First-principles data

compound; symmetry; case; method; ΔE relative to Cmce (form 1) [meV per atom]
SnO; Cmce; started as Cmc21; LDA; 0.000